First-principles data

Within rev-vdW-DF2//r2SCAN+rVV10, the etch reaction MnCl2(s) + HI(g) → MnClI(g) + HCl(g) of bulk solid MnCl$_2$ in R-3m (remark: only r2SCAN+rVV10 has a lab check's verdict) is found to have an overall reaction energy per atom removed of 1.81 eV.